{"compound": "A15 Mo3Pt", "space_group": "Pm-3n", "method": "isotropic Eliashberg theory in PBEsol", "superconducting temperature by isotropic Eliashberg theory [K]": 7.7, "experiment": "superconducting temperature 4.56 K (A15)"}
{"compound": "CrSI", "space_group": "Pmmn", "method": "r²SCAN+rVV10", "density [g/cm³]": 4.56, "energy above competing phases [meV/atom]": 11, "cohesive energy [eV/atom]": 3.62}
{"compound": "Ba2CaUO6", "space_group": "Fm-3m", "method": "r2SCAN meta-GGA", "net moment [μB per atom]": 0.0}
{"compound": "WSeBr4", "space_group": "Cm", "method": "r²SCAN+rVV10", "energy of formation [eV per atom]": -0.5}
{"compound": "Ti2Rh", "space_group": "I4/mmm", "method": "r2SCAN meta-GGA", "energy of formation [eV per atom]": -0.7}
{"compound": "Ac2Ni2Cl", "space_group": "P-6m2", "method": "phonons alone in PBEsol, at 300 K", "mean free path of electrons at 300 K [nm]": 3.5}
{"compound": "Nb2Ni3S8", "space_group": "Pbam", "method": "r²SCAN with independent particles and HSE06's gap", "limiting solar efficiency of a film 100 nm thick [%]": 20.5}
{"compound": "Ti3Ni4Sb4", "space_group": "I-42m", "method": "r2SCAN meta-GGA", "density [g/cm³]": 7.16, "cohesive energy [eV/atom]": 4.52}
{"compound": "HfSeI2", "space_group": "C2/m", "method": "GGA-PBE", "volume [Å³ per atom]": 42}
{"compound": "PbPrCl5", "space_group": "P-6m2", "method": "r²SCAN+rVV10", "remark": "4f moments left out", "net moment [μB per atom]": 0.0}
{"compound": "LiInPo2", "space_group": "I-42d", "method": "HSE06 hybrid DFT", "calculated least direct gap [eV]": 1.28}
{"compound": "RbNbOI4", "space_group": "C2", "method": "r2SCAN meta-GGA", "density-of-states mass of the electrons [mₑ]": 2.54, "electron mass in the lightest direction [mₑ]": 0.80, "electron mass in the heaviest direction [mₑ]": 5.19, "electrons' distance to the next band at their edge [eV]": 0.91, "density-of-states mass of the holes [mₑ]": 3.04, "hole mass in the lightest direction [mₑ]": 0.42}
{"compound": "CsBrCl4", "space_group": "P-1", "method": "r2SCAN meta-GGA", "volume [Å³ per atom]": 33}
{"compound": "ordered Ga0.5Al0.5Br2", "space_group": "I41/a", "method": "r²SCAN+D4", "energy of formation [eV per atom]": -1.0}
{"compound": "ScZr2Co3", "space_group": "P-3m1", "method": "r²SCAN, from the optical spectrum", "plasma energy of the free electrons [eV]": 4.48}
{"compound": "CaGa2As2", "space_group": "R-3m", "method": "r2SCAN meta-GGA", "net moment [μB per atom]": 0.0}
{"compound": "KB2PO6", "space_group": "Cc", "method": "r²SCAN+rVV10", "density [g/cm³]": 2.30, "energy above competing phases [meV/atom]": 40, "cohesive energy [eV/atom]": 5.94}
{"compound": "HgI2", "space_group": "Pnma", "method": "a calculation of effective masses (r²SCAN on HSE06+D3's structure, without spin-orbit coupling)", "mean hole mass [mₑ]": 1.54, "density-of-states mass of the electrons [mₑ]": 0.24, "electron mass in the lightest direction [mₑ]": 0.20, "electron mass in the heaviest direction [mₑ]": 0.30, "electrons' distance to the next band at their edge [eV]": 0.26, "density-of-states mass of the holes [mₑ]": 3.17, "experiment": "HgI2 (phase not stated): hole mass 1.025 m_e (in the basal plane, polaron mass, at 5 K or lower, cyclotron resonance), electron mass 0.39 m_e (along c, polaron mass, at 5 K or lower, cyclotron resonance)"}
{"compound": "Na3CuO2", "space_group": "Ibam", "method": "r2SCAN meta-GGA", "net moment [μB per atom]": 0.0}
{"compound": "Cs2BiH", "space_group": "Cmcm", "method": "r2SCAN meta-GGA", "energy of formation [eV per atom]": -0.4}
{"compound": "KBeSb", "space_group": "P63/mmc", "system": "temperature: 300, grain: 50", "method": "Boltzmann equation in PET-MAD, on a structure that the potential relaxed and DFT didn't", "share of the lattice thermal conductivity that is tunnelling between modes at 300 K by the Boltzmann equation in a learned potential [%]": 0.0, "share of the heat-carrying phonons' scattering that is by four-phonon collisions at 300 K by the Boltzmann equation in a learned potential [%]": 30, "free path beyond which half of the heat is carried at 300 K by the Boltzmann equation in a learned potential [nm]": 35.2, "mean lattice thermal conductivity in grains of 50 nm at 300 K by the Boltzmann equation in a learned potential [W/(m K)]": 4.45}
{"compound": "AuTl", "space_group": "Fm-3m", "method": "r²SCAN+rVV10", "volume [Å³ per atom]": 24}
{"compound": "NaMgBi", "space_group": "P4/nmm", "method": "r²SCAN+rVV10", "volume [Å³ per atom]": 28}
{"compound": "BaAu2Sb2", "space_group": "P21/m", "method": "r²SCAN+rVV10", "volume [Å³ per atom]": 26}